DFT results

[r²SCAN] orthorhombic dinickel germanide, r2SCAN-optimized geometry with lattice parameters b < a < c: mean Fermi velocity = 4.33 ×10⁵ m/s
[optB88-vdW on rev-vdW-DF2 geometries] bare α-Al2O3(0001), ordered monolayer of the carboxylic acid C19H38O2 (R-COOH → RCOO* + H*, R = octadecyl, H* on a surface anion), 2.56 molecules per nm², 1 per cell (remark: this kind of calculation missed its lab check; such changes were mostly too negative; a surface atom has sunk, which raises the work function, and another form may be as low): change in work function on coating (the step in the vacuum level, with no band bending) = 0.80 eV
[DD-PBE0 on HSE06 geometries] 4H-silicon carbide, Ti interstitial defect, 4H polytype, charge +2, spin 1, about C3v symmetry, nucleus: Ti with 6 C at 2.09 to 2.34 Å and 6 Si at 2.22 to 2.53 Å, part of the defect and with the most spin (remark: transition-metal guests' couplings missed their lab check; much of the isotropic part may be the PAW potential's error; the orbital term is left out, and may be large): isotropic ⁴⁷Ti hyperfine coupling a = 18.5 MHz
[harmonic transition-state theory on optB88-vdW//rev-vdW-DF2] the reaction Mo(CH2CHCH2)Cp(CO)2* → Mo(cyclo[CCHCHCHCH])(CH2CHCH2)(CO)2* + H* on Mo(110) precovered with 1.7 (Cp) per nm², 1.75 nm² cell (remark: the same calculation in rev-vdW-DF2 missed its lab check on clean surfaces' barriers; an adsorbed state may be short-lived; may be too fast, as any rise to the separated fragments isn't counted): log10 of the forward rate constant in s⁻¹ (200 °C) = -0.1, log10 of the forward rate constant in s⁻¹ (300 °C) = 2.1, log10 of the forward rate constant in s⁻¹ (400 °C) = 3.7
[B2GP-PLYP-D3(BJ)//ωB97X-D3(BJ)] gas-phase ion-pair formation e⁻ + MoCl5(SMe2) → MoCl4(SMe2)⁺ + Cl⁻ + e⁻ (remark: not checked against measurements): thermochemical threshold energy at 0 K = 6.39 eV
[r2SCAN+rVV10] Si36N22C28H54 model of a-SiCN:H at 39 at% H, one CH4 molecule, lowest-energy interstitial site of one cell, centre 2.17 Å from the nearest pristine host atom, shortest nonbonded contact H···H 2.11 Å, static configuration (remark: the glass is a bond-switching model): harmonic wavenumber of the guest with the glass held still (highest mode) = 3130 cm-1, harmonic wavenumber of the guest with the glass held still (2nd highest mode) = 3120 cm-1, harmonic wavenumber of the guest with the glass held still (3rd highest mode) = 3120 cm-1, harmonic wavenumber of the guest with the glass held still (4th highest mode) = 3000 cm-1, harmonic wavenumber of the guest with the glass held still (5th highest mode) = 1540 cm-1, harmonic wavenumber of the guest with the glass held still (6th highest mode) = 1540 cm-1
[ωB97M(2)//PBE0-D3(BJ)] gas-phase reaction BF3(OMe2) → BF3 + Me2O (remark: this method missed its lab check): bond dissociation enthalpy at 298 K = 59.7 kJ/mol
[optB88-vdW//rev-vdW-DF2] CH2NH* → CH2* + NH* on the N-terminated ε-TaN(10-11) surface (remark: not checked against measurements): reaction energy (each species adsorbed separately) = -0.76 eV
[rev-vdW-DF2] adsorbed SiCl2(CH3)2 on W(110) (remark: this method missed its lab check): adsorption energy (negative if bound) = -0.69 eV, formation energy (against CH4(g), SiH4(g), HCl(g) and H2(g)) = -2.13 eV
[optB88-vdW//rev-vdW-DF2] Ru(CH3C(O)CHC(CH2)O)(acac) adsorbed on Ru(10-11), acac: acetylacetonate (remark: the same calculation in rev-vdW-DF2 missed its lab check): formation energy (against Ru(s), CH4(g), H2O(g) and H2(g)) = 7.45 eV
[r2SCAN+rVV10] hydroxylated α-cristobalite SiO2(101) with 4.9 single silanols per nm², reaction O-SiMe3* + SiH(NMe2)3 → O-SiH(NMe2)2* + SiMe3(NMe2) (inhibitor's displacement; following O-H* + SiMe3(NMe2) → O-SiMe3* + HNMe2; the grafted Si is bonded to one O of the surface), periodic surface cell, 1.63 nm²: zero-point correction to the activation barrier (from the adsorbed state) = -0.04 eV, zero-point correction to the transition-state energy (relative to the separated reactants) = -0.03 eV, zero-point correction to the adsorption energy before reaction = 0.00 eV, zero-point correction to the reaction energy (from the separated reactants to the separated products) = 0.00 eV
[r²SCAN] iridium (Ir) (No. 225), Ir-site Cu at the (111) ISF: Bader charge of Cu (on the site nearest the fault plane) = 0.39 e, distance from Cu to its nearest atom (on the site nearest the fault plane) = 2.706 Å, Bader charge of Cu (far from the fault) = 0.40 e, distance from Cu to its nearest atom (far from the fault) = 2.711 Å, relaxation volume (far from the fault) = -1.9 Å³
[PBEsol] zinc-blende indium phosphide (No. 216), Li interstitial defect, ground-state configuration along the migration path (remark: the same calculation in r2SCAN missed its lab check): relaxation volume (charge +1, Fermi level at the valence band top) = 8.5 Å³, relaxation volume (charge +1, Fermi level at the conduction band bottom) = 21.4 Å³
[G0W0@r2SCAN + r2SCAN+rVV10 relaxation energies] h-BN (P63/mmc), Ta on B's site (remark: spin-orbit coupling matters here, and is left out; less sure for a partly filled d or f shell; a charge may not be stable; the host's gap may be too narrow; not converged with the cell's size; not checked against measurements): transition level above valence band (-1/-2) = 5.77 eV
[ωB97M-V without VV10//ωB97X-D3(BJ)] gaseous MgH(OiPr), name: hydrido(isopropoxo)magnesium: dipole moment = 0.19 D
[TASK on r2SCAN+rVV10 geometries] T-phase (P4mm) PbTiO3 (001) layer between two grounded Pt (001) contacts, 16 cation planes thick, ending in TiO2 below and PbO above, fcc Pt strained to fit the film, abrupt single-domain model (remark: not checked against measurements; a band edge is near the Fermi level in r2SCAN+rVV10, so carriers may spill into the film; such voltages were far off in lab checks, mostly with the wrong sign): built-in voltage (top electron barrier minus bottom, at zero displacement field) = 0.65 V
[r²SCAN] Cl on O's site in amorphous InGaZnO4 of low density (5.53 g/cm³), charge +1, as a chloride ion, with Cl bonded to Zn at 2.28 Å, In at 2.65 Å, In at 2.73 Å (remark: a learned potential made the glass; a lower form of another sort isn't counted): highest harmonic wavenumber of the defect's atoms, with the host held = 303 cm-1, Bader charge of that Cl = -0.66 e
[LDA on r2SCAN+rVV10 geometries] freestanding (110)-oriented tetragonal ZrO2 (P42/nmc) thin film with a thickness of 6 cation layers, orientation given for a 3.6 × 3.6 × 5.2 Å bulk cell, each surface carrying 1 adsorbed HF per 26 Å² (remark: not checked against measurements; it may have no barrier to the lower form; sensitive to the arrangement of H; only metastable): magnitude of the difference between its faces' vacuum levels = 0.01 eV
[r2SCAN ΔSCF on r2SCAN+rVV10 geometries] aminated monoclinic HfO2(001), with 3.8 bridging NH2 and 3.8 bridging OH per nm², C atom (in C2H3O2; bonded to 3 H and C) of reacted acetic acid (split into C2H3O2 (on Hf) and H (on N)), coverage 0.95 per nm² (remark: its lab check passed, but had no case like this; the surface is metastable, as it has a lower form; other products may be lower): core-level C 1s binding energy (from the vacuum level of the adsorbate-free surface, calibrated to one measured line) = 289.69 eV
[HSE06] an O vacancy with added F near the interface of amorphous Al2O3 on amorphous In3GaZn2O8, 2.6 Å into the amorphous In3GaZn2O8 from interface 1 (remark: one site in one model; not checked against measurements): binding energy (positive if bound) relative to interstitial F 5.9 Å into the amorphous In3GaZn2O8 (Fermi level at the CBM of amorphous In3GaZn2O8) = 1.25 eV
[rev-vdW-DF2 with HSE06 band edges] FeSi-type ruthenium monosilicide (No. 198), H incorporated on the Si sublattice, μ_i = μ_i(pure element) for every species (remark: an unsure finite-size correction; not checked against measurements): formation energy with Fermi level in mid gap = 2.55 eV, most stable charge with Fermi level in mid gap = -2 e
[DD-PBE0 on HSE06 geometries] diamond cubic silicon (No. 227), Se–vacancy pair, charge -1, spin 1/2, about Cs symmetry, nucleus: Si with 4 Si at 2.36 to 2.38 Å, 6.22 Å from the atom with the most spin, mean of 2 alike (remark: sensitive to the k-mesh): net spin on the atom (in its Voronoi cell) = 0.015 electrons
[HISS] β-silicon nitride (No. 176), Sc incorporated on the Si sublattice, μ_tot(q = 0) = 1 μB, μ_tot(q = -1) = 0 μB (remark: such values missed their lab check): emission width at 0 K (electron capture at charge 0) = 0.68 eV
[r²SCAN] cobalt disilicide (CoSi2) (No. 225), (311)-oriented surface, fluorite-type structure, 16.0 Å slab, relaxed in the 1×1 cell, cut between atomic planes 0.40 Å apart, with Co outermost on one side and Si on the other, on the side cut with Si outermost, for the Si atom 2.24 Å below the outermost atom (remark: may be of another magnetic state; r2SCAN probably overstates the clean faces' magnetism): outward displacement from the bulk site = -0.03 Å, lateral displacement from the bulk site = 0.01 Å, Bader charge = 0.61 e, shortest Si-Co distance = 2.276 Å